Computed values

crystal  case  functional  remark  shift in carbon 1s binding energy from that of carbon bonded to 3 H and S in methanesulphonic acid vapour [eV]
amorphous SiO2 surface at a coverage of 4.1 Si-CH3 groups per nm²  C atom (in a molecule with no bond to the surface; bonded to 3 H and S) of intact adsorbed MeSO3H, areal coverage of 0.69 per square nanometer  PBEsol ΔSCF on r2SCAN+rVV10 geometries  not checked against measurements; one small patch, and a learned potential made the glass  -2.01